Computed values

## BaZnO2 (space group Pna21), (100) surface, 6.3 Å film
HISS results
ionization energy: 4.48 eV

## lithium thallium chloride Li2TlCl3 (space group No. 71), (010) slab, 10.2 Å film
vdW-DF-C09 results
ionization energy: 6.47 eV

## Hg2Zn3Se2Te3 (space group No. 160), (11-20) slab, 8.6 Å film
DFT-HSE06 results
ionization energy: 5.81 eV

## TiSn3S3Se5 (space group Pm), sheet, 2 layers
HSEsol+SOC results
remark: doubtful
ionization energy: 6.51 eV

## FrAsSe3 (space group No. 4), (100) slab, 4.9 Å film
DFT-HSE06 results
ionization energy: 4.76 eV

## TaWReS6 (space group Cm), sheet, 1 layer
optB88-vdW results
ionization energy: 5.85 eV

## SrBe2PAs (space group No. 107), (100) slab, 7.4 Å film
TASK results
remark: doubtful: the cells may differ in a second way, such as a distortion that only some of them made, so their differences needn't come from the stated change
ionization energy: 4.43 eV

## Ga3Al2PSb4 (space group No. 160), (11-20) slab, 4.2 Å film
AM05 results
ionization energy: 4.93 eV

## strontium technetium oxide SrTcO3 (space group No. 12), (100) slab, 12.2 Å film
HISS results
ionization energy: 4.64 eV

## Ag2HgGeS2Se2 (space group No. 42), (110) slab, 14.4 Å film
optPBE-vdW results
ionization energy: 6.08 eV

## zirconium cobalt sulfide Zr2CoS4 (space group No. 8), (010) slab, 7.2 Å film
DFT-HSE06 results
ionization energy: 4.72 eV

## YHOS (space group No. 11), (010) slab, 3.9 Å film
DFT-PBEsol results
ionization energy: 5.19 eV

## InBiS, Se substituting for S in a sheet, 1 in 12
PBEsol+D3(BJ) results
ionization energy: 4.76 eV

## hafnium zirconium tin sulfide HfZrSnS6 (space group No. 146), two-dimensional structure, 1 layer
HSE06+D3 results
ionization energy: 7.29 eV

## rhodium niobium oxide RhNbO4, film, in (001) orientation,, about 13 Å thick (on the ordered crystal's own axes), with S for the outermost O
DFT-r2SCAN results
ionization energy: 5.93 eV

## Ge2Si (space group No. 141), (101) slab, 7.7 Å film, hydrogen-capped
DFT-r2SCAN results
ionization energy: 4.67 eV